{"compound": "Nb1 Zn2", "space_group": "Fd3̄m", "system": "in the ZrZn₂ lattice", "method": "r²SCAN", "mean distance to the nearest neighbour [Å]": 2.745, "mean distance from the Nb site to its 16 nearest neighbours [Å]": 3.078}
{"compound": "β-GaAlO₃", "system": "(001) biaxial strain, ε_∥ = -3%, ε_⊥ = 0", "method": "PBEsol", "mean distance to the nearest neighbour [Å]": 1.785, "shortest distance from Al to its first shell of neighbours [Å]": 1.745, "longest distance from Al to its first shell of neighbours [Å]": 1.772}
{"compound": "TaWMo", "space_group": "Fmm2", "system": "+3% uniaxial strain along [100], other dimensions held", "method": "PBE", "mean distance to the nearest neighbour [Å]": 2.770, "shortest distance from Mo to its first shell of neighbours [Å]": 2.743, "longest distance from Mo to its first shell of neighbours [Å]": 2.828}
{"compound": "Ge1 N2 O1 Ti1", "space_group": "Cm", "system": "shear strain of +4.5% between the [001] and [010] directions", "method": "r²SCAN", "mean distance to the nearest neighbour [Å]": 1.802, "shortest distance from O to its first shell of neighbours [Å]": 1.759, "longest distance from O to its first shell of neighbours [Å]": 1.821}